First-principles data

r2SCAN + spin-orbit coupling run on KSbOSe (space group Cc, no. 9) finished: SOC-induced valence-band spin splitting = 140 meV, spin splitting of the conduction band = 0.00 meV, spin-splitting coefficient α for conduction electrons = 0.19 eV Å
r2SCAN+U run on Ca2CeVO6 (space group P21/c, no. 14) finished: mean atoms-in-molecules (AIM) charge on Ca = 1.59 e, mean atoms-in-molecules (AIM) charge on Ce = 2.31 e, mean atoms-in-molecules (AIM) charge on V = 2.24 e, mean atoms-in-molecules (AIM) charge on O = -1.29 e
r2SCAN run on Ti3CuAl2C (space group Fd-3m, no. 227) finished: average volume per atom = 13.6 A^3/atom
r2SCAN+U+rVV10 run on Fr2LiCrCl6 (space group P-3m1, no. 164) finished: average volume per atom = 27.1 A^3/atom
r2SCAN run on Mn (space group Cmcm, no. 63) finished: mean Bader basin volume V_Bader of Mn = 14.7 Å³
r2SCAN run on YSc2Rh (space group Pnma, no. 62) finished: shortest Sc–Rh distance = 2.64 Å, shortest Y–Rh distance = 2.74 Å
r2SCAN run on YRh3B2 (space group P6/mmm, no. 191) finished: (ρλ)_max (worst transport axis) = 28.5 ×10⁻¹⁶ Ω m²
r2SCAN run on NpAs2 (space group P4/nmm, no. 129) finished: free-carrier plasma energy without interband screening = 4.10 eV, lowest bare plasma energy over all polarisations = 1.00 eV, lowest plasmon energy ħω_pl = 17.88 eV, αs (opaque sample) = 44 %, T_vis of a 10 nm film = 28 %, width of the energy range where the principal components of Re ε differ in sign = 0.02 eV
r2SCAN run on CsBeVO4 (space group Pnma, no. 62) finished: average volume per atom = 15.8 A^3/atom
r2SCAN run on LaScNi2Si2 (space group P-3m1, no. 164) finished: intraband plasma frequency = 3.87 eV, √⟨v_F²⟩ = 4.98 ×10⁵ m/s, figure of merit ρ0λ = 16.9 ×10⁻¹⁶ Ω m², ωp,min = 3.41 eV, highest plasma frequency ωp in any direction = 4.07 eV, resistivity × MFP along the best axis = 16.1 ×10⁻¹⁶ Ω m²
r2SCAN+rVV10 run on KCeSeS (space group R3m) finished: Se 4p-band center vs. VBM (occupied states) = -2.72 eV, number of 3p electrons per sulfur atom in filled states = 4.8, S 3p-band center vs. VBM (occupied states) = -3.01 eV
r2SCAN run on LaTaN3 (space group C2/m, no. 12) finished: EFG Vzz (La) = -8.99 ×10²¹ V/m², ηQ(La) = 0.68, La quadrupolar coupling constant CQ (absolute value) = 44.8 MHz, frequency of the uppermost La NQR line = 9.13 MHz, EFG Vzz (Ta) = 12.7 ×10²¹ V/m², ηQ(Ta) = 0.31
r2SCAN+U run on Ni7(PO4)6 (space group P-1, no. 2) finished: mean Bader basin volume V_Bader of Ni = 8.8 Å³, mean Bader basin volume V_Bader of P = 2.8 Å³, mean Bader basin volume V_Bader of O = 13.1 Å³
r2SCAN+rVV10 run on C28H24N8O10Zn (space group P-1) finished: average electron effective mass = 8.30 m_e
r2SCAN run on Fr2KEuF6 (space group Fm-3m, no. 225) finished: on-site magnetic moment m_Eu = 5.87 μB
r2SCAN run on Ba2Au5Al5 (space group Amm2, no. 38) finished: number of 5p electrons per barium atom in filled states = 6.0, mean energy of the filled barium 5p states measured from the Fermi level = -13.88 eV, number of 5d electrons per gold atom in filled states = 9.6, mean energy of the filled gold 5d states measured from the Fermi level = -5.24 eV, number of 3p electrons per aluminum atom in filled states = 2.6, mean energy of the filled aluminum 3p states measured from the Fermi level = -3.59 eV